{"compound": "Br5 Li2 Tl3", "space_group": "Immm", "method": "r2SCAN+rVV10", "b-axis hole effective mass [m_e]": 0.46, "a-axis hole effective mass [m_e]": 0.63, "hole eff. mass (c direction) [m_e]": 18}
{"compound": "Pa1 Se4 Tb1", "space_group": "C2/m", "method": "r2SCAN+rVV10", "mh* (4° from c*) [m_e]": 0.40, "b-axis hole effective mass [m_e]": 0.62, "hole effective mass at 4° from the a axis [m_e]": 1.9}
{"compound": "F9 Hg1 Li2 Rb3", "space_group": "P3̄m1", "method": "r2SCAN", "in-plane (ab) hole effective mass [m_e]": 4.1}
{"compound": "Cs2 O12 Te1 W3", "space_group": "P6₃", "method": "r2SCAN", "in-plane (ab) hole effective mass [m_e]": 16, "hole eff. mass (c direction) [m_e]": 4.3}
{"compound": "Al1 I4 Na1", "space_group": "Pnma", "method": "r2SCAN+rVV10", "hole eff. mass (c direction) [m_e]": 1.4, "b-axis hole effective mass [m_e]": 2.0, "a-axis hole effective mass [m_e]": 6.1}
{"compound": "ordered CrBr₀.₅Cl₁.₅", "space_group": "Pm", "method": "r2SCAN+U+rVV10", "hole effective mass at 9 degrees from the direction perpendicular to the bc plane [m_e]": 2.0, "hole effective mass at 9 degrees from the crystallographic c direction [m_e]": 6.2, "b-axis hole effective mass [m_e]": 6.4}
{"compound": "MgCoTi(PO4)3", "space_group": "R3c", "method": "r2SCAN+U", "in-plane (ab) hole effective mass [m_e]": 1.8, "hole eff. mass (c direction) [m_e]": 13}
{"compound": "In3AlF6", "space_group": "Immm", "method": "r2SCAN", "a-axis hole effective mass [m_e]": 2.0, "hole eff. mass (c direction) [m_e]": 5.2, "b-axis hole effective mass [m_e]": 8.8}
{"compound": "Pr2O2Se", "space_group": "P-3m1", "method": "r2SCAN", "in-plane (ab) hole effective mass [m_e]": 0.66, "hole eff. mass (c direction) [m_e]": 3.0}
{"compound": "K2NdErSe4", "space_group": "P2/m", "method": "r2SCAN+rVV10", "a-axis hole effective mass [m_e]": 0.53, "b-axis hole effective mass [m_e]": 0.53, "out-of-plane hole effective mass (⊥ ab) [m_e]": 2.8}
{"compound": "RbCaCrCl6", "space_group": "P-31c", "method": "r2SCAN+U+rVV10", "in-plane (ab) hole effective mass [m_e]": 12, "hole eff. mass (c direction) [m_e]": 23}
{"compound": "Na2 S4 Sn1 U1", "space_group": "P2/m", "method": "r2SCAN", "b-axis hole effective mass [m_e]": 0.77}